compound & case & theory & Ga-Sb bond length of the newly formed bond in the product [angstrom] & Cl-Ga bond length of the newly formed bond in the product [angstrom] \\
\hline
clean GaSb (110) facet & reaction GaCl3(g) → GaCl2* + Cl* (dissociative adsorption; GaCl2 goes to the Sb atom and Cl to the Ga atom) at two bonded surface atoms (bare Ga and bare Sb), 1.58 nm² simulation cell & r2SCAN+rVV10 & 2.55 & 2.20 \\